Simulation summary

Crystal & Space group & Functional & Remark & Mixing energy relative to Fe$_{2}$B and Co$_{2}$B in the I4/mcm structure [meV atom⁻¹] \\
\hline
FeCo$_{3}$B$_{2}$ & Fmm2, No. 42 & SCAN & doubtful: it includes the strain energy of another functional's geometry & -22.22 \\